harmonic transition-state theory on RPBE//rev-vdW-DF2 predicts that the surface reaction CCHCHCHC(C)CHC* + O* ⟶ CCHC(C)CHCHCC* + OH* on the Ru(0001) slab has a log10 of the forward rate constant in s⁻¹ at 200 °C, per site at unit coverages of -6.5, a log10 of the forward rate constant in s⁻¹ at 300 °C, per site at unit coverages of -3.0, a log10 of the forward rate constant in s⁻¹ at 400 °C, per site at unit coverages of -0.5 and a log10 kb (s⁻¹ per site, unit coverages) at 300 °C of 7.3.

harmonic transition-state theory on r2SCAN+rVV10//rev-vdW-DF2 gives the surface reaction CCHCH2CHCCH2CH2CHO* + O* ⟶ CCHCH2CHCCH2CH2CO* + OH* on the Ir(111) slab (remark: the same calculation in rev-vdW-DF2 missed its lab check on barriers) a log10 of the forward rate constant in s⁻¹ at 200 °C, per site at unit coverages of 6.3, a log10 of the forward rate constant in s⁻¹ at 300 °C, per site at unit coverages of 7.5, a log10 of the forward rate constant in s⁻¹ at 400 °C, per site at unit coverages of 8.4 and a log10 kb (s⁻¹ per site, unit coverages) at 300 °C of 1.4.

harmonic transition-state theory on RPBE//rev-vdW-DF2 predicts that the reaction AlH(CH3)2* + RhCl(CO)2* → AlH(CH3)2Cl* + Rh(CO)2* on the Al/Rh-terminated RhAl(110) surface (remark: a bond is so stretched that an adsorbate may be little more than its pieces; the barrier may be far too high, as the path may not begin at the reactant's lowest pose) has a log10 of the forward rate constant in s⁻¹ at 200 °C, per site at unit coverages of 9.2, a log10 of the forward rate constant in s⁻¹ at 300 °C, per site at unit coverages of 9.9, a log10 of the forward rate constant in s⁻¹ at 400 °C, per site at unit coverages of 10.4 and a log10 kb (s⁻¹ per site, unit coverages) at 300 °C of 4.4.

harmonic transition-state theory on r2SCAN+rVV10//rev-vdW-DF2 gives the elementary step O2* → 2O* on Rh(111) in the presence of 3.0 CH2CHCH2* per nm² (1.01 nm² cell) (remark: the same calculation in rev-vdW-DF2 missed its lab check on clean surfaces' barriers; the slab's lower magnetic state isn't used) a log₁₀ of the forward rate constant kf (s⁻¹) at 200 °C of 11.9, a log₁₀ of the forward rate constant kf (s⁻¹) at 300 °C of 12.1, a log₁₀ of the forward rate constant kf (s⁻¹) at 400 °C of 12.3 and a log10 kb (s⁻¹ per site, unit coverages) at 300 °C of -11.6.

harmonic transition-state theory on rev-vdW-DF2 gives the reaction MoF6* + Si* → MoF5* + SiF* on Si-terminated Mo3Si(110) (remark: this method missed its lab check on barriers) a log10 of the forward rate constant in s⁻¹ at 200 °C, per site at unit coverages of 4.2, a log10 of the forward rate constant in s⁻¹ at 300 °C, per site at unit coverages of 5.5, a log10 of the forward rate constant in s⁻¹ at 400 °C, per site at unit coverages of 6.5 and a log10 kb (s⁻¹ per site, unit coverages) at 300 °C of -3.3.

harmonic transition-state theory on optB88-vdW//rev-vdW-DF2 gives the reaction Mo(C6H6)2* + O* → Mo(C6H6)* + cyclo[CH(O)CHCHCHCHCH]* on Mo(110) precovered with 9.1 O per nm² (1.75 nm² cell) (remark: the same calculation in rev-vdW-DF2 missed its lab check on clean surfaces' barriers; the barrier may be far too high, as the path may not begin at the reactant's lowest pose; a lower path, on which other bonds change too, may exist; DFT didn't follow the whole path; may be too fast, as any rise to the separated fragments isn't counted) a log10 of the forward rate constant in s⁻¹ at 200 °C, per site at unit coverages of -3.5, a log10 of the forward rate constant in s⁻¹ at 300 °C, per site at unit coverages of -0.7 and a log10 of the forward rate constant in s⁻¹ at 400 °C, per site at unit coverages of 1.2.

harmonic transition-state theory on rev-vdW-DF2 predicts that the reaction SiF2I2* → SiFI2* + F* on Si-terminated tetragonal MoSi2(112) (remark: this method missed its lab check on barriers) has a log₁₀ of the forward rate constant kf (s⁻¹) at 200 °C of 5.1, a log₁₀ of the forward rate constant kf (s⁻¹) at 300 °C of 6.5, a log₁₀ of the forward rate constant kf (s⁻¹) at 400 °C of 7.5, a log10 kb (s⁻¹ per site, unit coverages) at 300 °C of -5.3 and a base-10 logarithm of the reactive sticking coefficient at 300 °C of -6.1.

harmonic transition-state theory on RPBE//rev-vdW-DF2 gives the reaction SiI3N(C(CH3)(NCH(CH3)2))(CH(CH3)2)* → iPr-amd* + SiI3* on Ni/Si-terminated NiSi(111) (iPr-amd: N,N'-diisopropylacetamidinate) (remark: a lower, chelated state may have been missed; only an estimate, as no saddle converged; the reactant is unbound in this method, so this means little) a log₁₀ of the forward rate constant kf (s⁻¹) at 200 °C of 8.0, a log₁₀ of the forward rate constant kf (s⁻¹) at 300 °C of 8.8 and a log₁₀ of the forward rate constant kf (s⁻¹) at 400 °C of 9.5.

harmonic transition-state theory on r2SCAN+rVV10//rev-vdW-DF2 gives HF* ⟶ F* + H* at the Si-terminated RhSi(011) surface (MnP structure, lattice constants b < a < c) (remark: the same calculation in rev-vdW-DF2 missed its lab check on barriers) a log₁₀ of the forward rate constant kf (s⁻¹) at 200 °C of 11.3, a log₁₀ of the forward rate constant kf (s⁻¹) at 300 °C of 11.3, a log₁₀ of the forward rate constant kf (s⁻¹) at 400 °C of 11.3, a log10 kb (s⁻¹ per site, unit coverages) at 300 °C of -2.9 and a base-10 logarithm of the reactive sticking coefficient at 300 °C of -0.2.

harmonic transition-state theory on r2SCAN+rVV10//rev-vdW-DF2 gives CHCHCCH(ads) → CHCHCC(ads) + H(ads) on CoSi2(110) with mixed Co/Si termination (remark: the same calculation in rev-vdW-DF2 missed its lab check on barriers) a log₁₀ of the forward rate constant kf (s⁻¹) at 200 °C of -4.1, a log₁₀ of the forward rate constant kf (s⁻¹) at 300 °C of -1.0, a log₁₀ of the forward rate constant kf (s⁻¹) at 400 °C of 1.2 and a log10 kb (s⁻¹ per site, unit coverages) at 300 °C of 5.9.

harmonic transition-state theory on optB88-vdW//rev-vdW-DF2 gives the reaction NiCp(NO)* + H* → Ni(NO)* + CpH* on Ni-terminated δ-Ni2Si(100) (axes b < a < c) (remark: the same calculation in rev-vdW-DF2 missed its lab check on barriers; the saddle is only one stage's, and another may be higher; DFT didn't follow the whole path) a log10 of the forward rate constant in s⁻¹ at 200 °C, per site at unit coverages of 6.1, a log10 of the forward rate constant in s⁻¹ at 300 °C, per site at unit coverages of 7.3, a log10 of the forward rate constant in s⁻¹ at 400 °C, per site at unit coverages of 8.1 and a log10 kb (s⁻¹ per site, unit coverages) at 300 °C of 6.2.

harmonic transition-state theory on optB88-vdW//rev-vdW-DF2 predicts that Ta(NH2)Br* dissociation to Ta(NH2)* + Br* over ε-TaN(10-11) with N termination (remark: the same calculation in rev-vdW-DF2 missed its lab check on barriers) has a log₁₀ of the forward rate constant kf (s⁻¹) at 200 °C of 7.2, a log₁₀ of the forward rate constant kf (s⁻¹) at 300 °C of 8.3, a log₁₀ of the forward rate constant kf (s⁻¹) at 400 °C of 9.1 and a log10 kb (s⁻¹ per site, unit coverages) at 300 °C of 9.6.